Simulation summary

CoMnO4 (C2/m, monoclinic) by r2SCAN+U+rVV10 -> bulk over shear modulus 1.67, longitudinal sound speed 5.34 km/s, transverse sound speed 3.08 km/s, mean sound speed 3.42 km/s, Debye temperature 470 K, minimum lattice thermal conductivity 1.4 W/(m K)